DFT results

SevenNet-0 (machine-learned potential) gives NbTa5Mo6 (Immm) (+5.4% shear strain between [001] and [010]) an E(ε) − E(0) of 6.105 meV atom⁻¹ and a τ_shear of 2.247 GPa. PET-OMAD-S (machine-learned potential) gives Y₃PSb₂ (P-3m1) (+1.5% biaxial strain in the (0001) plane) an E(ε) − E(0) of 3.761 meV atom⁻¹ and a mean biaxial stress (tension positive) of 1.515 GPa. r2SCAN+rVV10 predicts that HfRe2S3Se2Te (Cm) (-2.4% biaxial strain in the (001) plane, other dimensions held) (remark: doubtful: two programs disagree under rev-vdW-DF2) has an E(ε) − E(0) of 16.78 meV atom⁻¹. PET-OMat-S (machine-learned potential) gives PdCaP (P6₃/mmc) (-2% biaxial strain in the (10-10) plane) an E(ε) − E(0) of 4.410 meV atom⁻¹ and a mean biaxial stress (tension positive) of -1.770 GPa. PET-MAD-S 1.6+D3(BJ) (machine-learned potential) gives ZnN₆ (C2) (-2% biaxial strain in the (001) plane) an E(ε) − E(0) of 1.810 meV atom⁻¹ and a mean biaxial stress (tension positive) of -1.019 GPa. DFT (LDA) predicts that wurtzite cadmium selenide (+6.75% shear strain between [11-20] and [0001]) has an E(ε) − E(0) of 5.289 meV atom⁻¹ and a τ_shear of 0.925 GPa. PET-OMat-S (machine-learned potential) gives IrTi (P4/mmm) (-1.6% uniaxial strain along [001]) an E(ε) − E(0) of 2.532 meV atom⁻¹ and a longitudinal stress in uniaxial tension (+) or compression (−) of -3.319 GPa. DFT-PBEsol gives zincblende gallium nitride (-0.8% uniaxial strain along [110]) an E(ε) − E(0) of 0.787 meV atom⁻¹ and a longitudinal stress in uniaxial tension (+) or compression (−) of -2.284 GPa. MACE-MPA-0 (machine-learned potential) predicts that GaNiMgO₄ (Imma) (+0.5% biaxial strain in the (100) plane) has an E(ε) − E(0) of 0.479 meV atom⁻¹ and a mean biaxial stress (tension positive) of 1.471 GPa. PET-OMAD-S (machine-learned potential) predicts that CrB-type vanadium monoboride (Cmcm) (-4.5% uniaxial strain along [010], other dimensions held) has an E(ε) − E(0) of 36.76 meV atom⁻¹ and a longitudinal stress in uniaxial tension (+) or compression (−) of -31.91 GPa. DFT-PBEsol predicts that AlAsSSe3 (P1) (-0.8% uniaxial strain along [010]) has an E(ε) − E(0) of 0.146 meV atom⁻¹ and a longitudinal stress in uniaxial tension (+) or compression (−) of -0.104 GPa. DFT-r2SCAN gives TiTlLiF₆ (P312) (+1.5% biaxial strain in the (0001) plane) an E(ε) − E(0) of 0.833 meV atom⁻¹ and a mean biaxial stress (tension positive) of 0.849 GPa. EAM (force field) predicts that PtNi₃Pd₈ (P1) (-1.6% uniaxial strain along [100]) has an E(ε) − E(0) of 1.527 meV atom⁻¹ and a longitudinal stress in uniaxial tension (+) or compression (−) of -2.112 GPa. MACE-MPA-0 (machine-learned potential) predicts that nickel germanide (NiGe) (C2/m) (+1% biaxial strain in the (001) plane) has an E(ε) − E(0) of 1.929 meV atom⁻¹ and a mean biaxial stress (tension positive) of 2.233 GPa. SevenNet-0 (machine-learned potential) gives 9R-barium ruthenate (R-3m) (+2% biaxial strain in the (0001) plane) an E(ε) − E(0) of 5.937 meV atom⁻¹ and a mean biaxial stress (tension positive) of 3.222 GPa. PET-MAD-S 1.6 (machine-learned potential) predicts that B19 PtMo (+1% uniaxial strain along [100]) has an E(ε) − E(0) of 2.069 meV atom⁻¹ and a longitudinal stress in uniaxial tension (+) or compression (−) of 4.373 GPa. PET-MAD-S 1.6 (machine-learned potential) gives ordered Sr₀.₅Ca₀.₅Ti₂O₅ (P1) (-1% biaxial strain in the (100) plane) an E(ε) − E(0) of 1.600 meV atom⁻¹ and a mean biaxial stress (tension positive) of -1.918 GPa. DFT-r2SCAN gives Al₆VTa (Cmmm) (+2% biaxial strain in the (010) plane, other dimensions held) (remark: doubtful) an E(ε) − E(0) of 12.96 meV atom⁻¹. GFN1-xTB (tight binding) gives Ru₇Ir (Fm-3m) (+0.75% shear strain between [110] and [001]) an E(ε) − E(0) of 0.457 meV atom⁻¹ and a τ_shear of 1.424 GPa. PET-OMat-S (machine-learned potential) predicts that Co₅RuMoW (C2) (-0.8% uniaxial strain along [010]) has an E(ε) − E(0) of 0.960 meV atom⁻¹ and a longitudinal stress in uniaxial tension (+) or compression (−) of -3.081 GPa. PET-OMAD-S+D3(BJ) (machine-learned potential) predicts that TlGaF6 (R-3) (-1.5% biaxial strain in the (0001) plane) has an E(ε) − E(0) of 0.758 meV atom⁻¹ and a mean biaxial stress (tension positive) of -0.636 GPa. rigid-ion Morse (force field) predicts that SnTiBa₂O₆ (P4/mmm) (+1.8% shear strain between [001] and [110]) has an E(ε) − E(0) of 1.515 meV atom⁻¹ and a τ_shear of 2.010 GPa. DFT-r2SCAN gives Ga₆AuLa (P4/mmm) (+3% biaxial strain in the (001) plane, other dimensions held) (remark: doubtful) an E(ε) − E(0) of 18.33 meV atom⁻¹. PET-OMAD-S (machine-learned potential) gives ordered Pb₂SnSe₂.₅Te₀.₅ (P3m1) (+2.4% shear strain between [1-100] and [11-20]) an E(ε) − E(0) of 1.317 meV atom⁻¹ and a τ_shear of 0.618 GPa.